Simulation summary

- AlN(10-10), with one NH2 on each top Al and one H on each top N, recoil ejection of NH2 from the surface, kick along the outward normal to the group NH2 as a whole, which has 1 N-Al bond to the surface and whose N lies 0.77 Å below the highest atom, 0.93 nm² cell at 0 K: r²SCAN (remark: not checked against measurements) frozen-atom removal energy (to take neutral NH2 far away with every atom frozen) 4.67 eV
- fluorinated monoclinic HfO2(-111), with 18.3 F per nm², then modified (O replaced by 2 F: 2.3 per nm²), recoil ejection of HfF2 from the surface, kick along the outward normal to the group HfF2 as a whole, which has 5 Hf-F bonds to the surface and whose Hf lies 1.52 Å below the highest atom, 1.31 nm² cell at 0 K: HSE06 on r²SCAN geometries (remark: not checked against measurements; may be of another electronic state than r2SCAN's) frozen-atom removal energy (to take neutral HfF2 far away with every atom frozen) 16.02 eV
- pristine Si(100) in the p(2×2) buckled-dimer reconstruction after an uptake of 13.5 Cl atoms nm⁻², recoil ejection of SiCl3 from the surface, kick along the outward normal to the group SiCl3 as a whole, which has 1 Si-Si bond to the surface and whose Si lies 1.88 Å below the highest atom, 1.18 nm² cell at 0 K: r²SCAN+rVV10 on r²SCAN geometries (remark: the same calculation in r2SCAN missed its lab check on differences between elements' cohesive energies) frozen-atom removal energy (to take neutral SiCl3 far away with every atom frozen) 3.03 eV
- initially bare W(110), then modified (added O: 3.5 per nm²), recoil ejection of WO from the surface, kick along the outward normal to the group WO as a whole with ligands that it shared with its neighbours, which has 10 W-W and 2 O-W bonds to the surface and whose W lies 1.15 Å below the highest atom, 0.85 nm² cell at 0 K: RPBE on r²SCAN geometries (remark: the same calculation in r2SCAN missed its lab check on differences between elements' cohesive energies) frozen-atom removal energy (to take neutral WO far away with every atom frozen) 11.56 eV
- clean Al(110) surface after addition of 6.7 F/nm², recoil ejection of AlF from the surface, kick along the outward normal to the group AlF as a whole with ligands that it shared with its neighbours, which has 7 Al-Al and 1 F-Al bonds to the surface and whose Al lies 3.85 Å below the highest atom, 0.90 nm² cell at 0 K: r²SCAN+rVV10 on r²SCAN geometries (remark: the same calculation in r2SCAN missed its lab check on differences between elements' cohesive energies) frozen-atom removal energy (to take neutral AlF far away with every atom frozen) 4.38 eV
- pristine Ge(100) in the p(2×2) buckled-dimer reconstruction after an uptake of 1.6 F atoms nm⁻², recoil ejection of F from the surface, kick along the outward normal to the F atom, which has 1 F-Ge bond to the surface and is outermost, 1.28 nm² cell at 0 K: HSE06 on r²SCAN geometries (remark: the same calculation in r2SCAN missed its lab check on differences between elements' cohesive energies) frozen-atom removal energy (to take neutral F far away with every atom frozen) 4.66 eV
- Si0.5Ge0.5(100)-(2×1), with one H on each dimer atom, then modified (H replaced by Cl: 3.3 per nm²), recoil ejection of SiCl from the surface, kick along the outward normal to the group SiCl as a whole, which has 2 Si-Si and 1 Si-Ge bonds to the surface and whose Si lies 2.00 Å below the highest atom, 1.22 nm² cell at 0 K: r²SCAN+rVV10 on r²SCAN geometries (remark: not checked against measurements) frozen-atom removal energy (to take neutral SiCl far away with every atom frozen) 6.49 eV
- originally bare monoclinic ZrO2(-111) on which O has been replaced by 2 F at 3.0 per nm², recoil ejection of Zr from the surface, kick along the outward normal to the Zr atom, which has 4 Zr-O and 3 Zr-F bonds to the surface and lies 1.76 Å below the highest atom, 1.33 nm² cell at 0 K: HSE06 on r²SCAN geometries (remark: not checked against measurements; the free atom's calculated spin isn't the real one's) frozen-atom removal energy (to take neutral Zr far away with every atom frozen) 25.46 eV
- initially bare Ru(0001), then modified (added O: 5.3 per nm²), recoil ejection of Ru from the surface, kick along the outward normal to the Ru atom, which has 9 Ru-Ru and 2 Ru-O bonds to the surface and lies 1.21 Å below the highest atom, 0.76 nm² cell at 0 K: RPBE on r²SCAN geometries (remark: the same calculation in r2SCAN missed its lab check on differences between elements' cohesive energies) frozen-atom removal energy (to take neutral Ru far away with every atom frozen) 7.84 eV
- initially bare Cu(111), then modified (added O: 4.6 per nm²), recoil ejection of O from the surface, kick along the outward normal to the O atom, which has 3 O-Cu bonds to the surface and is outermost, 0.66 nm² cell at 0 K: r²SCAN (remark: this method missed its lab check on differences between elements' cohesive energies) frozen-atom removal energy (to take neutral O far away with every atom frozen) 4.77 eV
- initially bare Mo(100), then modified (added Cl: 7.6 per nm²), recoil ejection of Cl from the surface, kick along the outward normal to the Cl atom, which has 2 Cl-Mo bonds to the surface and is outermost, 0.79 nm² cell at 0 K: r²SCAN+rVV10 on r²SCAN geometries (remark: the same calculation in r2SCAN missed its lab check on differences between elements' cohesive energies) frozen-atom removal energy (to take neutral Cl far away with every atom frozen) 4.61 eV
- siloxane-reconstructed bare α-quartz SiO2(0001) after addition of HF at 3.5 nm⁻², recoil ejection of SiF(OH) from the surface, kick along the outward normal to the group SiF(OH) as a whole, which has 2 Si-O bonds to the surface and whose Si lies 2.08 Å below the highest atom, 1.44 nm² cell at 0 K: HSE06 on r²SCAN geometries (remark: not checked against measurements) frozen-atom removal energy (to take neutral SiF(OH) far away with every atom frozen) 10.80 eV
- β-Si3N4(0001) with 6.0 Si-H and 6.0 NH per nm², recoil ejection of N from the surface, kick along the outward normal to the N atom, which has 3 N-Si bonds to the surface and lies 1.01 Å below the highest atom, 1.50 nm² cell at 0 K: HSE06 on r²SCAN geometries (remark: not checked against measurements) frozen-atom removal energy (to take neutral N far away with every atom frozen) 11.21 eV
- amorphous Al2O3 with surface OH, after rearrangement, recoil ejection of OH from the surface, kick along the outward normal to the group OH as a whole, which has 1 O-Al bond to the surface and whose O lies 0.41 Å below the highest atom, 1.11 nm² cell at 0 K: r²SCAN+rVV10 on r²SCAN geometries (remark: not checked against measurements; a learned potential made the glass) frozen-atom removal energy (to take neutral OH far away with every atom frozen) 6.29 eV
- bare bixbyite Y2O3(111), recoil ejection of O from the surface, kick along the outward normal to the O atom, which has 4 O-Y bonds to the surface and lies 1.36 Å below the highest atom, 1.94 nm² cell at 0 K: r²SCAN+rVV10 on r²SCAN geometries (remark: not checked against measurements) frozen-atom removal energy (to take neutral O far away with every atom frozen) 9.58 eV
- TiN (100) (bare starting surface, added chlorine coverage 16.8 nm⁻²), recoil ejection of TiCl3 from the surface, kick along the outward normal to the group TiCl3 as a whole, which has 3 Ti-Cl bonds to the surface and whose Ti lies 1.69 Å below the highest atom, 0.71 nm² cell at 0 K: r²SCAN (remark: not checked against measurements) frozen-atom removal energy (to take neutral TiCl3 far away with every atom frozen) 2.85 eV
- (0001) surface of 4H-SiC with every top-layer Si capped by a single H, recoil ejection of C from the surface, kick 50° from the outward normal at a random open azimuth to the C atom, which has 4 C-Si bonds to the surface and lies 2.10 Å below the highest atom, 0.98 nm² cell at 0 K: HSE06 on r²SCAN geometries (remark: not checked against measurements) frozen-atom removal energy (to take neutral C far away with every atom frozen) 13.40 eV
- 1L MoS2 with 1.4 Cl_S substitutions per nm², recoil ejection of Cl from the surface, kick along the outward normal to the Cl atom, which has 3 Cl-Mo bonds to the surface and is outermost, 1.40 nm² cell at 0 K: HSE06 on r²SCAN geometries (remark: not checked against measurements) frozen-atom removal energy (to take neutral Cl far away with every atom frozen) 2.80 eV
- (100) surface of MgO, initially bare, where 11.4 O per nm² are each replaced by 2 F, recoil ejection of MgF from the surface, kick along the outward normal to the group MgF as a whole with ligands that it shared with its neighbours, which has 4 Mg-F and 1 F-Mg bonds to the surface and whose Mg lies 0.45 Å below the highest atom, 1.41 nm² cell at 0 K: r²SCAN (remark: not checked against measurements) frozen-atom removal energy (to take neutral MgF far away with every atom frozen) 10.69 eV
- clean (110) surface of nickel, recoil ejection of Ni from the surface, kick along the outward normal to the Ni atom, which has 7 Ni-Ni bonds to the surface and is outermost, 0.68 nm² cell at 0 K: RPBE on r²SCAN geometries (remark: the same calculation in r2SCAN missed its lab check on differences between elements' cohesive energies) frozen-atom removal energy (to take neutral Ni far away with every atom frozen) 4.43 eV